Simulation summary

According to PET-MAD-S 1.6 (machine-learned potential), InSbPAs in Pmm2 has a volume of 24.1 Å³/atom. At the PBE0@PBE level, cubic LaAlO3 in Pm-3m (+3% uniaxial strain along [110]) shows a calculated smallest direct gap of 5.689 eV. Experiment gives unstrained LaAlO3 (perovskite, R-3c) a band gap of 5.6 eV.